First-principles data

| crystal | symmetry | system | theory | remark | enthalpy of formation [eV atom⁻¹] |
|---|---|---|---|---|---|
| Mn2ZrGe2 | I4/mmm | - | r2SCAN meta-GGA | - | -0.4 |
| niobium ditelluride | P63/mmc | two-dimensional crystal, 1 layer | r2SCAN meta-GGA | doubtful: it includes the strain energy of another functional's geometry | -0.5 |
| Sc2MnMoO6 | R3 | - | r2SCAN meta-GGA | - | -2.9 |
| NiCu2Sn4 | C2/m | - | vdW-DF2 | doubtful: it includes the strain energy of another functional's geometry | 0.3 |
| Pd5Au2Sb | I4/mmm | - | PET-OMat-S (machine-learned potential) | - | -0.3 |
| Ag2PdCoF6 | P-1 | - | DFT (PBEsol) | - | -1.2 |
| La2Cu2O5 | Pbam | - | DFT-LDA | doubtful: it includes the strain energy of another functional's geometry | -2.5 |
| LaAu2ZnGa | I-4m2 | - | r²SCAN+SOC | - | -0.7 |